Computed values

Q: What does r²SCAN+SOC give for a neutral Sr vacancy (next to 4 Ba, 6 Ca and 2 Sr) in Ba3Sr3Ca8 (P-1) (28-atom cell)?
A: The density of states within about 0.4 eV of the Fermi level is 1.283 states/eV per atom.

Q: What does PBEsol give for Ge substituting for Sn (12-fold site) in Mn3Sn2Se2 (R-3m) (1 in 8)?
A: The density of states within about 0.4 eV of the Fermi level is 0.560 states/eV per atom, the spin polarisation near the Fermi level is -18.70 %, the net spin moment of the cell is 21.46 μB and the largest spin moment on one atom is 1.887 μB.

Task: estimate the optB88-vdW result for Ga substituting for Si in La2Ni2GeSi (P4mm) (1 in 4).
Answer: density of states within about 0.4 eV of the Fermi level 0.799 states/eV per atom

Q: What does HISS give for nitrogen at the sulfur position ($\mathrm{N_{S}}$) (site 2 of 3) in NbW$_2$S$_3$Te$_3$ (Cm, no. 8) (1 out of 9)?
A: The density of states within about 0.4 eV of the Fermi level is 0.266 states/eV per atom.

Q: What does r²SCAN+SOC give for a neutral Pt vacancy (site 2 of 2) in YRh2Pt (C2/m) (36-atom cell)?
A: The density of states within about 0.4 eV of the Fermi level is 0.708 states/eV per atom.

Task: estimate the r²SCAN+SOC result for Hf3Ti2Ge3 (P63/mcm).
Answer: density of states within about 0.4 eV of the Fermi level 0.524 states/eV per atom

Task: estimate the HSEsol result for bismuth at the germanium position ($\mathrm{Bi_{Ge}}$) (site 1 of 3) in La$_2$Ni$_3$RhGe$_4$ (C222, no. 21) (1 out of 12).
Answer: density of states within about 0.4 eV of the Fermi level 0.482 states/eV per atom

Task: estimate the LDA result for a neutral Sb-on-Ga antisite (next to 1 P and 3 Sb) in Ga3Al2P2Sb3 (R3m) (30-atom cell) (remark: doubtful: the average over energy may be far from the value at the Fermi level itself, and can even change the other way).
Answer: density of states within about 0.4 eV of the Fermi level 0.122 states/eV per atom

Q: What does r²SCAN+rVV10 give for B11 TiAg?
A: The density of states within about 0.4 eV of the Fermi level is 0.502 states/eV per atom.

Q: What does rev-vdW-DF2 give for Sn2S2TeSe (Pmc21)?
A: The density of states within about 0.4 eV of the Fermi level is 0.212 states/eV per atom and the energy of mixing from SnSSe and SnSTe in the Pmc21 structure is 13.51 meV/atom.

Q: What does rSCAN give for Ta8B15P (P-6m2)?
A: The density of states within about 0.4 eV of the Fermi level is 0.330 states/eV per atom.

Task: estimate the PBEsol result for Hf$_6$PtIn$_2$ (P$\bar{6}$2m, no. 189).
Answer: density of states within about 0.4 eV of the Fermi level 0.935 states/eV per atom

Task: estimate the r2SCAN result for tin at the silicon position ($\mathrm{Sn_{Si}}$) in MgLaRhSi$_2$ (I$\bar{4}$m2, no. 119) (1 out of 10).
Answer: density of states within about 0.4 eV of the Fermi level 0.466 states/eV per atom

Q: What does PBEsol give for neutral antisite sulfur on the arsenic sublattice ($\mathrm{S_{As}}$) (site 1 of 2) in Y$_8$SiAs$_4$S$_3$ (R$\bar{3}$m, no. 166) (32-atom supercell)?
A: The density of states within about 0.4 eV of the Fermi level is 0.264 states/eV per atom.

Task: estimate the MS1 result for bismuth at the germanium position ($\mathrm{Bi_{Ge}}$) in Cu$_7$Ge (Fm$\bar{3}$m, no. 225) (1 out of 4) (remark: doubtful).
Answer: density of states within about 0.4 eV of the Fermi level 0.318 states/eV per atom

Q: What does mTASK give for Mg3Ni2Ga (Fd-3m)?
A: The density of states within about 0.4 eV of the Fermi level is 0.405 states/eV per atom.